First-principles data

## antifluorite magnesium germanide
PET-OMat-S (machine-learned potential) results
volume: 22 Å³/atom